[LDA] BaSnHf2O6 (P4/mmm): computed energy gap = 3.16 eV
[GW (G0W0@PBEsol)] ordered Ge0.5Si0.5O2 (Cmmm, no. 65), (100) plane strained biaxially by -1%: computed energy gap = 5.42 eV
[GGA-PBEsol] cubic zinc(II) selenide, uniaxially strained by +1.2% along [110]: computed energy gap = 1.18 eV; vs measured: unstrained ZnSe (cubic, F-43m): band gap = 2.8 eV
[HSE] tungsten disulphide (P6_3/mmc, no. 194), (0001) plane strained biaxially by -1.5%: computed energy gap = 1.44 eV; vs measured: unstrained WS2 (P63/mmc): band gap = 1.4 eV (bulk, indirect)
[HSE06@PBE] orthorhombic SZO (Pnma, no. 62), (001) plane strained biaxially by +0.75%: computed energy gap = 5.71 eV
[HSE06@PBE] germanium difluoride (P2_12_12_1, no. 19): computed energy gap = 5.16 eV
[GGA-PBEsol] PZO (Amm2, no. 38): computed energy gap = 2.58 eV
[MS2] Ag2TiWO6 (R3), at 6 GPa: computed energy gap = 1.95 eV
[r²SCAN] NaAgPdH4 (P4_2/mmc, no. 131): computed energy gap = 1.35 eV
[HSE] Au2ZnSnS4 (I-42m, no. 121): computed energy gap = 0.28 eV
[r²SCAN] WSO6 (P4/mmm): computed energy gap = 0.00 eV
[HSE] wurtzite beryllium selenide (P6_3mc, no. 186): computed energy gap = 4.16 eV; vs measured: BeSe (F-43m): band gap = 4.0 eV
[GGA-PBEsol] MoZrV2Si4 (Pmm2, no. 25), at the lattice parameters of HfZrV2Si4: computed energy gap = 0.00 eV
[TPSS] CrBrCl (P4/nmm, no. 129): computed energy gap = 0.00 eV
[AM05] ordered Hf0.25Zr0.75O2 (P-4m2, no. 115): computed energy gap = 4.09 eV
[GGA-PBEsol] spinel ZFO (Fd-3m, no. 227), ferromagnetically ordered: computed energy gap = 0.00 eV; vs measured: ZnFe2O4 (Fd-3m): optical gap = 1.91 eV
[WC] NiMo (P-6m2, no. 187), at the lattice parameters of NiFe: computed energy gap = 0.00 eV
[GGA-PBE] Ge3HfO8 (C2/m): computed energy gap = 1.68 eV
[GGA-PBE] SnGePb4 (P3m1): computed energy gap = 0.00 eV
[HSE] anatase-type zirconium dioxide: computed energy gap = 5.52 eV; vs measured: ZrO2 (phase not stated): band gap = 5.8 eV
[LDA] cubic perovskite SrNbO3 (Pm-3m, no. 221), (110) plane strained biaxially by -2.25%: computed energy gap = 0.00 eV
[GW (G0W0@PBE)] ordered Al0.5Ga0.5As (P-4m2, no. 115), (001) plane strained biaxially by +1.6%: computed energy gap = 1.58 eV
[GW (G0W0@PBE)] FeB2 (Pnma), +2% biaxial strain in the (010) plane: computed energy gap = 0.53 eV
[GGA-PBEsol] Hf2ZrSiO8 (Pmm2, no. 25), at the lattice parameters of Hf2ZrTiO8: computed energy gap = 1.46 eV
[LDA] Cs2HgGeBr6 (P4/mmm), -2% biaxial strain in the (001) plane: computed energy gap = 0.00 eV
[GFN1-xTB (tight binding)] SnSi6C7 (R3m, no. 160), uniaxially strained by -1.5% along [0001]: computed energy gap = 2.03 eV
[B3LYP] ZnSiN2 (P3m1): computed energy gap = 2.34 eV
[GGA-PBEsol] Ti6IrAg (Pm-3, no. 200): computed energy gap = 0.00 eV
[HSEsol] ordered BaHf0.5Zr0.5O3 (P4/mmm, no. 123): computed energy gap = 4.73 eV
[r²SCAN] LaLuAl2O6 (I-42m), +2% biaxial strain in the (001) plane, other dimensions held: computed energy gap = 4.50 eV
[LAK] In2GaAlS6 (P-6m2), at 1 GPa: computed energy gap = 1.24 eV
[HSEsol] MgV2O6 (C2/m): computed energy gap = 3.88 eV